Simulation summary

Q: What does PET-OMat-S (machine-learned potential) give for Co1 Ni4 Pd1 (C2/m) (-1.5% uniaxial strain along [100])?
A: The V/N is 12 Å³ per atom.

Q: What does vdW-DF2 give for Au1 Cu1 Fe1 Pt1 (I-4m2)?
A: The total magnetic moment per atom is 0.9 μ_B/atom.

Task: estimate the DFT (PBEsol) result for Ag1 Al5 Cu1 Pt1 (P3m1).
Answer: theoretical E_gap 0.0 eV

Task: estimate the DFT (r2SCAN) result for copper(I) dicyanamide (CuC2N3) (Cmcm) (+3.6% shear strain between [001] and [100]).
Answer: electron effective mass m* 0.37 m_0

Task: estimate the hybrid DFT (HSE06) result for Ba5BiSbO2 (Cm) (remark: doubtful).
Answer: directionally averaged hole effective mass (harmonic mean) 1.376 m_0

Q: What does PET-OMat-S (machine-learned potential) give for Hg3 Ni6 Ta1 V2 (Cmmm)?
A: The softest optical mode frequency at q = 0 (negative if unstable) is 42.92 cm-1.

Task: estimate the DFT (PBEsol) result for Co7 Ni1 Ru2 (P3m1) (at 20 GPa).
Answer: density of electronic states g(E) within roughly 0.2 eV on either side of the Fermi level 0.999 states/eV per atom, degree of spin polarisation around EF -21.59 % and largest local spin magnetic moment μ_spin 1.564 Bohr magnetons

Q: What does hybrid DFT (HSE06) give for S6 Sn2 Ti1 (P-31m)?
A: The theoretical Eg^dir is 1.199 eV.